In6AlPAs6 (space group Imm2, No. 44), S_{As} (site 3 of 3), site fraction 1/12 by GGA-PBEsol => substitutional energy -0.2 eV
YIrZn (space group P31m, No. 157), Gd_{Y}, site fraction 1/9 by HSE06 (remark: doubtful: it includes the strain energy of another functional's geometry) => substitutional energy 0.2 eV
PtS (space group P42/m, No. 84), Zr_{Pt} (site 1 of 3), site fraction 1/16 by HSE06 (remark: doubtful: it includes the strain energy of another functional's geometry) => substitutional energy -0.9 eV
chalcostibite CuSbS2, Pt_{Cu}, site fraction 1/8 by HSE06 (remark: doubtful: it includes the strain energy of another functional's geometry) => substitutional energy 1.2 eV
Sr2SnO4 (space group Cmce, No. 64), Zr_{Sr}, site fraction 1/8 by HSE06 => substitutional energy 0.4 eV
Ba2Ga3Sn (space group Pmm2, No. 25), Zn_{Sn}, site fraction 1/4 by r2SCAN+SOC (remark: doubtful: it includes the strain energy of another functional's geometry) => substitutional energy 1.0 eV
V5MoFe2 (space group I4/mmm, No. 139), W_{Mo}, site fraction 1/4 by PET-OMat-S (machine-learned potential) => substitutional energy 0.2 eV
Pd2Zn3 (space group R-3m, No. 166), In_{Zn} (next to 6 Pd and 8 Zn), site fraction 1/21 by HSE06 => substitutional energy 0.2 eV